Calculations on SiWO5 in I4mm (at 8 GPa) with DFT-PBE yield a unit cell dimension a of 4.915 Å, a lattice constant c of 8.315 Å, a ρ of 4.826 g/cm3, an average nearest-neighbor distance of 1.699 Å and a mean distance between the silicon site and the 5 closest atoms of 1.689 Å.
Calculations on Zn2HfSnO6 in R3 with DFT-PBE yield a unit cell dimension a of 5.340 Å, a lattice constant c of 14.41 Å, a ρ of 7.335 g/cm3, an average nearest-neighbor distance of 2.005 Å, a min. Hf–1NN distance of 2.061 Å and a maximum distance from Hf to its first-shell neighbors of 2.152 Å.
With DFT-r2SCAN, we obtain for MgLa2TiO6 in P4/mmm a unit cell dimension a of 3.901 Å, a lattice constant c of 7.874 Å, a ρ of 6.180 g/cm3 and an average nearest-neighbor distance of 2.075 Å.
Calculations on B2 RhAl in Pm-3m with DFT-PBE yield a unit cell dimension a of 3.001 Å, a ρ of 7.980 g/cm3 and an average nearest-neighbor distance of 2.599 Å. In the lab, it shows a = 2.98 Å (CsCl type) and a density of 8.1 g/cm³ (X-ray).
With DFT-PBEsol, we obtain for Ga2AlAs3 in Imm2 (+0.8% biaxial strain in the (001) plane) a unit cell dimension a of 4.060 Å, a b-axis length of 12.16 Å, a lattice constant c of 5.637 Å, a ρ of 4.667 g/cm3, an average nearest-neighbor distance of 2.467 Å and a min. Al–1NN distance of 2.465 Å.
With DFT-PBEsol, we obtain for Sn6PAs3 in R-3m a unit cell dimension a of 9.338 Å, a lattice constant c of 11.66 Å, a ρ of 5.477 g/cm3, an average nearest-neighbor distance of 2.830 Å, a min. P–1NN distance of 2.804 Å and a maximum distance from P to its first-shell neighbors of 2.804 Å.
With DFT-PBEsol, we obtain for Ge3Si3N8 in P-6 (+1% uniaxial strain along [0001]) a unit cell dimension a of 7.818 Å, a lattice constant c of 3.024 Å, a ρ of 4.297 g/cm3, an average nearest-neighbor distance of 1.769 Å, a min. Ge–1NN distance of 1.829 Å and a maximum distance from Ge to its first-shell neighbors of 1.856 Å.
Calculations on K7CrSb4 in Pmn21 with DFT-PBE yield a unit cell dimension a of 10.94 Å, a b-axis length of 9.741 Å and a lattice constant c of 8.814 Å.